Task: estimate the HSE06 result for a thin (11-20)-oriented layer of InMg₂N (~8 Å thick, indexed on the ordered crystal's axes, outermost In replaced by Sc).
Answer: theoretical energy gap 0.00 eV